DFT results

amorphous HfO₂ film surface with an areal OH density of 6.7/nm², tetrakis(dimethylamido)hafnium adsorbed on a full inhibitor layer of butyltrihydroxysilane (bound by Si(nBu)(OH)3 + OH* → SiC4H11O3* + H2O; 4.2 per nm²), less one molecule per cell,, 1.19 nm² cell by transition-state theory on rev-vdW-DF2//r²SCAN+rVV10 (remark: not checked against measurements; one patch of a glass that a learned potential made; the reference layer relaxed to a lower form; with estimated vibrations) -> Arrhenius parameter Ea of molecular desorption at 250 °C 0.77 eV, log10 of the rate coefficient for molecular desorption in s⁻¹ at 150 °C 9.9, log10 of the rate coefficient for molecular desorption in s⁻¹ at 250 °C 11.7, log10 of the rate coefficient for molecular desorption in s⁻¹ at 350 °C 12.9
(110) face of tungsten with a half monolayer of atomic oxygen adsorbed in threefold hollow positions (2×1 periodicity), MoCl5 adsorbed on a full inhibitor layer of aniline (bound by aniline → C6H6N* + ½ H2; 3.5 per nm²), less one molecule per cell,, 1.70 nm² cell by transition-state theory on optB88-vdW//r²SCAN+rVV10 (remark: not checked against measurements; with estimated vibrations) -> Arrhenius parameter Ea of molecular desorption at 400 °C 2.04 eV, log10 of the rate coefficient for molecular desorption in s⁻¹ at 250 °C -2.1, log10 of the rate coefficient for molecular desorption in s⁻¹ at 400 °C 2.3, log10 of the rate coefficient for molecular desorption in s⁻¹ at 550 °C 5.1
bare Mo(110) slab, MoO2Cl2 adsorbed on a full inhibitor layer of iodoethane (bound by EtI → C2H5* + I*; 2.6 per nm²), less one molecule per cell,, 1.54 nm² cell by transition-state theory on optB88-vdW//r²SCAN+rVV10 (remark: not checked against measurements; its electronic state is in doubt; with estimated vibrations) -> Arrhenius parameter Ea of molecular desorption at 400 °C 3.22 eV, log10 of the rate coefficient for molecular desorption in s⁻¹ at 250 °C -12.9, log10 of the rate coefficient for molecular desorption in s⁻¹ at 400 °C -5.9, log10 of the rate coefficient for molecular desorption in s⁻¹ at 550 °C -1.6
bare Co(0001), MoCl5 adsorbed on a full inhibitor layer of butanal (bound by butanal → C4H7O* + ½ H2; 6.1 per nm²), less one molecule per cell,, 1.47 nm² cell by transition-state theory on optB88-vdW//r²SCAN+rVV10 (remark: not checked against measurements; it binds more strongly between the inhibitors; the adsorbed precursor is ionized, so this holds only at about one per cell; the inhibitors move aside, over an unknown barrier; the reference layer relaxed to a lower form; with estimated vibrations) -> Arrhenius parameter Ea of molecular desorption at 400 °C 1.23 eV, log10 of the rate coefficient for molecular desorption in s⁻¹ at 250 °C 5.0, log10 of the rate coefficient for molecular desorption in s⁻¹ at 400 °C 7.6, log10 of the rate coefficient for molecular desorption in s⁻¹ at 550 °C 9.3
bare Ru(0001) slab, tris(tert-butoxy)(hydroxy)silane adsorbed on a full inhibitor layer of aniline (bound by aniline → C6H6N* + ½ H2; 1.9 per nm²), less one molecule per cell,, 1.57 nm² cell by transition-state theory on r²SCAN+rVV10 (remark: not checked against measurements; with estimated vibrations) -> Arrhenius parameter Ea of molecular desorption at 250 °C 2.05 eV, lg(A/s⁻¹) for desorption of the undissociated molecule, T = 250 °C 19.2, log10 of the rate coefficient for molecular desorption in s⁻¹ at 150 °C -5.2, log10 of the rate coefficient for molecular desorption in s⁻¹ at 250 °C -0.5, log10 of the rate coefficient for molecular desorption in s⁻¹ at 350 °C 2.6
clean TiN(100) surface, tris(cyclopentadienyl)lanthanum adsorbed on a full inhibitor layer of aniline (bound by aniline → C6H6N* + ½ H2; 4.5 per nm²), 1.78 nm² cell by transition-state theory on optB88-vdW//r²SCAN+rVV10 (remark: not checked against measurements; its electronic state is in doubt; with estimated vibrations) -> Arrhenius parameter Ea of molecular desorption at 250 °C 0.88 eV, log10 of the rate coefficient for molecular desorption in s⁻¹ at 150 °C 7.1, log10 of the rate coefficient for molecular desorption in s⁻¹ at 250 °C 9.1, log10 of the rate coefficient for molecular desorption in s⁻¹ at 350 °C 10.4
amorphous Al₂O₃ film surface with an areal OH density of 7.2/nm², MoO2Cl2 adsorbed on a full inhibitor layer of (dimethylamino)dimethyl(3,3,3-trifluoropropyl)silane (bound by SiMe2(C2H4CF3)(NMe2) + H* → SiC5H10F3* + C2H7N; 1.8 per nm²), less one molecule per cell,, 1.11 nm² cell by transition-state theory on optB88-vdW//r²SCAN+rVV10 (remark: not checked against measurements; one patch of a glass that a learned potential made; the slab has a lower form; with estimated vibrations) -> Arrhenius parameter Ea of molecular desorption at 400 °C 1.53 eV, log10 of the rate coefficient for molecular desorption in s⁻¹ at 250 °C 3.1, log10 of the rate coefficient for molecular desorption in s⁻¹ at 400 °C 6.4, log10 of the rate coefficient for molecular desorption in s⁻¹ at 550 °C 8.4
methylated amorphous SiO₂ with 2.8 Si-CH₃/nm² and 1.4 OH/nm² (model of SiOCH), H2 adsorbed on a full inhibitor layer of butanoic acid (bound by nPrCOOH + OH* → C4H7O2* + H2O; 0.7 per nm²), 1.45 nm² cell by transition-state theory on rev-vdW-DF2//r²SCAN+rVV10 (remark: r2SCAN+rVV10 missed its lab check on layers' densities and losses; one patch of a glass that a learned potential made; the slab may have a lower form) -> Arrhenius parameter Ea of molecular desorption at 250 °C 0.02 eV, log10 of the rate coefficient for molecular desorption in s⁻¹ at 150 °C 11.9, log10 of the rate coefficient for molecular desorption in s⁻¹ at 250 °C 12.0, log10 of the rate coefficient for molecular desorption in s⁻¹ at 350 °C 12.0, log10 of the rate coefficient for molecular desorption in s⁻¹ at 450 °C 12.0
a-MoO₃ with 4.1 OH/nm² (Mo native oxide model), bis(ethylcyclopentadienyl)ruthenium adsorbed on a full inhibitor layer of acetic acid (bound by AcOH + OH* → C2H3O2* + H2O; 4.1 per nm²), less one molecule per cell,, 1.46 nm² cell by transition-state theory on rev-vdW-DF2//r²SCAN+rVV10 (remark: not checked against measurements; a structure isn't fully relaxed; one patch of a glass that a learned potential made; the reference layer relaxed to a lower form; with estimated vibrations) -> Arrhenius parameter Ea of molecular desorption at 250 °C 0.55 eV, log10 of the rate coefficient for molecular desorption in s⁻¹ at 150 °C 11.7, log10 of the rate coefficient for molecular desorption in s⁻¹ at 250 °C 13.0
θ-TaN(0001) slab with a complete layer of NH sitting where the next N atoms would be, MoCl5 adsorbed, 0.89 nm² cell by transition-state theory on r²SCAN+rVV10 (remark: not checked against measurements; crowded by its periodic images; includes a change of the surface's moments; the adsorbed molecule is an ion) -> Arrhenius parameter Ea of molecular desorption at 250 °C 2.04 eV, lg(A/s⁻¹) for desorption of the undissociated molecule, T = 250 °C 16.9, log10 of the rate coefficient for molecular desorption in s⁻¹ at 150 °C -7.4, log10 of the rate coefficient for molecular desorption in s⁻¹ at 250 °C -2.7, log10 of the rate coefficient for molecular desorption in s⁻¹ at 350 °C 0.4, log10 of the rate coefficient for molecular desorption in s⁻¹ at 450 °C 2.6
bare Cu(100) slab, MoCl5 adsorbed on a full inhibitor layer of aniline (bound by aniline → C6H6N* + ½ H2; 3.9 per nm²), 1.01 nm² cell by transition-state theory on rev-vdW-DF2//r²SCAN+rVV10 (remark: not checked against measurements; it binds more strongly between the inhibitors; rates may be too high at low temperature; the adsorbed precursor is ionized, so this holds only at about one per cell; with estimated vibrations) -> Arrhenius parameter Ea of molecular desorption at 400 °C 0.86 eV, log10 of the rate coefficient for molecular desorption in s⁻¹ at 250 °C 8.5, log10 of the rate coefficient for molecular desorption in s⁻¹ at 400 °C 10.4, log10 of the rate coefficient for molecular desorption in s⁻¹ at 550 °C 11.6